First-principles data

When La$_{3}$YSb$_{2}$ (Immm, No. 71) is calculated with r²SCAN+rVV10, the electronic density of states at the Fermi level N(E$_{F}$) is 0.86 per eV per atom.

We ran DFT (r2SCAN) on NiIr (R$\bar{3}$m, No. 166) and found that its electronic density of states at the Fermi level N(E$_{F}$) is 1.10 per eV per atom.

When Nb3V2Mo (Cmmm) is calculated with DFT (r2SCAN), the electronic density of states at the Fermi level N(E$_{F}$) is 0.88 per eV per atom.

We ran DFT (r2SCAN) on Sr2PtAu (Amm2) and found that its electronic density of states at the Fermi level N(E$_{F}$) is 0.39 per eV per atom.

When NbPd$_{5}$Pt$_{6}$ (Immm, No. 71) is calculated with DFT (r2SCAN), the electronic density of states at the Fermi level N(E$_{F}$) is 1.11 per eV per atom.

We ran DFT (r2SCAN) on ZrPtGa (P$\bar{6}$2c, No. 190) and found that its electronic density of states at the Fermi level N(E$_{F}$) is 0.36 per eV per atom.

We ran r²SCAN+U on Co$_{4}$AmO$_{8}$ (C2/m, No. 12) and found that its electronic density of states at the Fermi level N(E$_{F}$) is 0.33 per eV per atom.

When Y$_{2}$Rh$_{3}$Si$_{5}$ (C2/c, No. 15) is calculated with DFT (r2SCAN), the electronic density of states at the Fermi level N(E$_{F}$) is 0.38 per eV per atom.